* Li$_2$AgBi$_3$Se$_6$ (C2/m): r2SCAN shifted to the HSE06 gap refractive index for 589 nm light polarised at an angle of 21° to the a-axis 4.55, refractive index at 589 nm at 33° to the c axis 5.04, refractive index n along [010] at λ = 589 nm 5.24
* CePuCl$_6$ (P-6): r2SCAN+U shifted to the HSE06 gap ordinary index n$_o$ at 589 nm (E ⊥ c) 1.85, refractive index along the c axis at 589 nm 1.91
* CoTeCl (C2/m): r2SCAN+rVV10 shifted to the HSE06 gap refractive index for 589 nm light polarised at an angle of 49° to the a-axis 3.62, refractive index n along [010] at λ = 589 nm 4.16, refractive index at 589 nm at 23° to the c axis 5.49
* Cs$_2$Li$_2$P$_2$Se$_6$ (C2/m): r2SCAN+rVV10 shifted to the HSE06 gap n(589 nm) nearly ⊥ ab 2.16, refractive index for 589 nm light polarised at an angle of 10° to the a-axis 2.28, refractive index n along [010] at λ = 589 nm 2.39
* Bi$_3$GaTe$_6$ (Cmc2$_1$): r2SCAN+rVV10 shifted to the HSE06 gap refractive index n$_a$ at 589 nm 5.01, refractive index n along [010] at λ = 589 nm 5.28, refractive index along the c axis at 589 nm 5.21
* Sr$_2$AcCoO$_5$ (I4/mcm): r2SCAN+U shifted to the HSE06 gap ordinary index n$_o$ at 589 nm (E ⊥ c) 2.06, refractive index along the c axis at 589 nm 2.07
* KBiSn$_2$Br$_8$ (P2/m): r2SCAN+rVV10 shifted to the HSE06 gap refractive index n along [010] at λ = 589 nm 2.34, refractive index for 589 nm light polarised at an angle of 38° to the a-axis 2.41, refractive index at 589 nm at 39° to the c axis 2.60
* C$_9$H$_{14}$CdKN$_3$O$_{10}$ (P-1): r2SCAN+rVV10 shifted to the HSE06 gap refractive index at 589 nm for light polarized at 37° to b 1.58, refractive index at 589 nm at 43° to the c axis 1.66, refractive index at 589 nm at 49° to the c axis 1.70